Calculated properties

[r2SCAN meta-GGA] InGaZnO4 (amorphous, quench rate = 270 K/ps), O atom (bonded to 4 Zn; 3.07 Å from the defect) at interstitial H (charge -1; as H on metal; nearest metals Zn at 1.6 Å, Zn at 2.0 Å, In at 2.7 Å, Ga at 2.8 Å and Zn at 3.1 Å) (remark: such values missed their lab check; a learned potential made the glass; usually not the lowest form at this charge; includes a lasting rearrangement of the glass): ¹⁷O quadrupolar coupling constant C_Q = -2.64 MHz, EFG asymmetry parameter η = 0.58
[r2SCAN meta-GGA] interface between fcc Cu(111) and MnP-type PdSi(010), listed bottom to top, common cell with 24:4 surface unit cells, peak strain 1.4%, successive crystals' close-packed directions rotated 5° (remark: an idealized interface): Q_Bader/A of the lower Cu = 0.0 e/nm², net areal Bader charge of the upper PdSi layer = 0.0 e/nm²
[RPBE//rev-vdW-DF2] Ti(CH3CH(CH3)O)2(NH) adsorbed on N/Ti-terminated TiN(100) (remark: the same calculation in rev-vdW-DF2 missed its lab check): energy of formation from Ti(s), CH4(g), H2O(g), NH3(g) and H2(g) = 2.73 eV
[r2SCAN ΔSCF on r2SCAN+rVV10 geometries] O(2×2)/Ru(0001) surface with hcp-site O at 1/4 ML coverage, surface Ru atom (bonded to O and 9 Ru, and to Mo of the adsorbate; 1.2 Å below the adsorbate-free surface's top heavy atom; one of 2 alike) beside reacted Mo(C6H6)2 (split into C6H6Mo (on O and Ru) and C6H6 (with no bond to the surface)), 0.99 nm⁻² coverage (remark: its lab check passed, but had no case like this; other products may be lower): binding energy of the Ru 3d5/2 photoemission line (zero at the Fermi level, calibrated using one measured line) = 280.08 eV, Ru 3d5/2 binding energy shift relative to the substrate peak = 0.09 eV, Ru 3d5/2 XPS shift due to initial-state effects, measured from the substrate's own peak = 0.07 eV, Ru 3d5/2 XPS shift due to final-state effects, measured from the substrate's own peak = 0.02 eV
[rev-vdW-DF2] surface-bound CH3Cl on aluminum-terminated RuAl(100) (remark: this method missed its lab check): adsorption energy (negative values indicate binding) = -0.37 eV, formation energy relative to CH4(g), HCl(g) and H2(g) = 0.48 eV
[a mean-field microkinetic model on r2SCAN+rVV10//rev-vdW-DF2 (worse than guessing on published processes)] thermal ALD cycle ScI3 → purge → Al(CH3)3 → purge → H2 → purge for Al3Sc on the Al/Sc-terminated (111) surface of Al3Sc, doses: 10 Pa for 2 s then 100 Pa for 10 s then 100 Pa for 10 s, with 5 s purges (remark: this model missed its lab check; saturation is unsure, as dense layers rebuild the surface; no growth of Al3Sc, with solid Al4C3 favoured; that may be false, as this functional puts deposition too far uphill): net growth per cycle (GPC) of Al at 100 °C = 0.00 atoms/nm², net growth per cycle (GPC) of Sc at 100 °C = 0.00 atoms/nm²
[HSE06-D3//r2SCAN+rVV10] W(NtBu)2(NMe2)2 adsorbed on hydroxylated monoclinic HfO2(-111), with 2.3 terminal OH, 2.3 bridging OH and 2.3 H2O per nm², coverage 0.57 × 10¹⁴ cm⁻², molecular state (remark: not checked against measurements): E_ads (negative for stable adsorption) = -1.29 eV
[HSE06-D3//r2SCAN+rVV10] acetic acid adsorbed on α-quartz SiO2(0001) with 9.7 geminal silanols per nm², coverage 0.70 × 10¹⁴ cm⁻², molecular state (remark: the same calculation in r2SCAN+rVV10 missed its lab check): E_ads (negative for stable adsorption) = -0.70 eV
[optB88-vdW//rev-vdW-DF2] reaction cyclo[CH2CHCHCHCHCH]* → C6H6* + H* on Si-terminated C54-TiSi2(111) (remark: not checked against measurements): reaction energy E_rxn, non-interacting separate adsorbates = -0.62 eV
[harmonic transition-state theory on optB88-vdW//rev-vdW-DF2] bond scission of adsorbed CH2NH that gives CHNH* and H* on molybdenum (110) (remark: the same calculation in rev-vdW-DF2 missed its lab check on barriers): decadic logarithm of the forward rate coefficient in s⁻¹ at 200 °C = 10.0, decadic logarithm of the forward rate coefficient in s⁻¹ at 300 °C = 10.6, decadic logarithm of the forward rate coefficient in s⁻¹ at 400 °C = 11.0, 300 °C reverse rate constant per site at unit coverages, log10(k/s⁻¹) = 4.5, log10 of the reaction probability per gas-surface collision at 300 °C = 0.0
[rev-vdW-DF2] adsorbed AlBr3 on W(110) (remark: this method missed its lab check on binding energies; a pose with a barely broken bond is lower; some starts fell apart, so it may be short-lived): Gibbs adsorption energy within the harmonic approximation at 200 °C and 10 Pa = -1.49 eV, Gibbs adsorption energy within the harmonic approximation at 300 °C and 10 Pa = -1.23 eV, Gibbs adsorption energy within the harmonic approximation at 400 °C and 10 Pa = -0.98 eV
[ωB97M-V//r2SCAN+rVV10] hydroxylated monoclinic ZrO2(-111) with 4.5 bridging OH/nm², reaction O-Zr(C5H5)(NMe2)2* + H2O → O-Zr(C5H5)(NMe2)(OH)* + HNMe2 (co-reactant's ligand exchange; following O-H* + ZrCp(NMe2)3 → O-Zr(C5H5)(NMe2)2* + HNMe2; the grafted Zr is bonded to two O of the surface), 1.33 nm² supercell (remark: not checked against measurements): ΔE_ads before reaction (negative if bound) = -1.14 eV, E_rxn (separated products vs. separated reactants) = -1.05 eV, pre-desorption reaction energy, from separated reactants to adsorbed products = -0.22 eV